Simulation summary

Sc3CAs in Cmcm, neutral missing C atom (VC), 30-atom supercell | HSE06 | electronic density of states near the Fermi level (within about 0.4 eV): 0.498 states/eV per atom
Tl2PdClBr3 in Amm2 | PBEsol | calculated energy band gap: 0.54 eV
LiScPdSn(110) surface in F-43m, thickness t = 6.8 Å | PET-OMAD-S (machine-learned potential) | surface energy per unit area: 1.19 J m⁻²
Cd4As5P3 in P1 | PBEsol (remark: doubtful) | m_h* (harmonic average over directions): 0.586 mₑ
Na2HOBr(010) surface in P2_1/m, thickness t = 5.6 Å | HSE06 | vertical distance between the film's topmost and bottommost nuclei: 4.878 Å | minimum interatomic distance: 0.955 Å
As2PS6 in P-31m | vdW-DF3-opt1 | electronic density of states near the Fermi level (within about 0.4 eV): 0.302 states/eV per atom
ScCuSe2 in P-3m1 | HSE06 | calculated energy band gap: 1.05 eV
Mn2Ga5(100) surface in P4/mbm, thickness t = 4.3 Å | HISS | electronic density of states near the Fermi level (within about 0.2 eV): 0.314 states/eV per atom | maximum spin magnetic moment on a single atom: 4.258 Bohr magnetons
Co6Fe3Al2In in Immm | HSE06 | formation enthalpy: -0.33 eV/atom
TaVO5 in Pnma, O-site C (C_O) (site 3 of 4), on 1 of 20 sublattice sites | r²SCAN (remark: doubtful: differences from other cells or methods may come from unequal k-meshes, smearings or other settings) | maximum spin magnetic moment on a single atom: 0.905 Bohr magnetons
Pt2CuAl2 in P4/mbm | r²SCAN | electronic density of states near the Fermi level (within about 0.4 eV): 0.227 states/eV per atom
LaIrRhSnP(100) surface in P4/nmm, thickness t = 6.2 Å | HSE06 | electron work function: 3.98 eV
YScIn2N4 in P4mm | PET-MAD-S 1.6+D3(BJ) (machine-learned potential) | mean atomic volume: 12.7 Å^3/atom
SrPd2As2P2 in Immm | r²SCAN | Θ_D (elastic): 251.7 K
Nb4MoCN4 in P3m1, Nb-site vanadium (site 2 of 4), on 1 of 16 sublattice sites | PBEsol | substitutional energy: 0.31 eV
La2Sb(101) surface in P4/nmm, thickness t = 12.3 Å | PBEsol | electron work function: 2.66 eV
VCoNi2Si5(100) surface in Imm2, thickness t = 7.6 Å | vdW-DF3-opt1 | electron work function: 4.87 eV
ZrSiO4 in I4_1/amd, Si-site Se (SeSi), on 1 of 6 sublattice sites | r²SCAN | cell parameter a: 6.629 Å | unit-cell parameter c: 6.058 Å | ⟨d⟩ from the doped site to its 4 NNs: 1.817 Å | ΔV/V (per-atom volumes): 1.157 %
BeNa2SiSe4 in I-4 | HSE06 | formation enthalpy: -0.94 eV/atom
HfPdCuIn in F-43m, Pd-site Ni (NiPd), on 1 of 8 sublattice sites | PBEsol | substitutional energy: 0.53 eV
Li2TlBiCl6 in R-3, neutral Tl interstitial, 30-atom cell, from the pure elements | SOGGA (remark: doubtful: it includes the strain energy of another functional's geometry) | energy of formation: 1.03 eV
Sr5SSe4(100) surface in I4/mmm, thickness t = 4.4 Å | r²SCAN+SOC | surface energy per unit area: 0.70 J m⁻²
Cu9Co2Sb in P-3m1 | MACE-MPA-0 (machine-learned potential) (remark: not the ground state) | formation enthalpy: 0.18 eV/atom
Mg4Rh2AuCu in R-3m, neutral missing Mg atom (VMg) (8-fold site), 32-atom simulation cell, with respect to the elemental phases | PBEsol | energy of formation: 2.38 eV
FeGa3 in P42/mnm, Se substituting for Ga (3-fold site), 1 in 24 | r²SCAN (remark: doubtful) | calculated HOMO-LUMO energy gap ΔE_HL: 0.000 eV
Sc2Al3Ge2, (100)-oriented film, roughly 10 angstroms thick, using the ordered phase's crystallographic axes, outermost aluminum atoms replaced by indium | LDA | electron work function: 4.26 eV
MnCuGa in P6_3/mmc, Cu-site Ag (AgCu), on 1 of 12 sublattice sites | PBEsol | electronic density of states near the Fermi level (within about 0.4 eV): 0.579 states/eV per atom | spin polarization near the Fermi level: -32.04 % | net spin magnetization integrated over the cell: 34.77 Bohr magnetons | maximum spin magnetic moment on a single atom: 2.995 Bohr magnetons
Rb2CaMgBi2 in P-4m2, neutral Ca-on-Rb antisite defect (CaRb), 24-atom simulation cell, with respect to the elemental phases | PBEsol | energy of formation: 0.58 eV
Ge3C5 in Cm | TASK | m_h* (harmonic average over directions): 0.419 mₑ
NbPt8 in I4/mmm, (001) surface, 7.8 Å film | r²SCAN+SOC | electron work function: 5.25 eV
Cs2La2SSe3 in P3m1, I substituting for Se (site 3 of 3), 1 in 12 | r²SCAN | cell parameter a: 4.444 Å | unit-cell parameter c: 16.71 Å | ⟨d⟩ from the doped site to its 3 NNs: 3.327 Å | ΔV/V (per-atom volumes): 0.745 %
AgAlSe2 in R-3m, (11-20) surface, 7.4 Å film | MACE-MPA-0 (machine-learned potential) | surface energy per unit area: 0.13 J m⁻²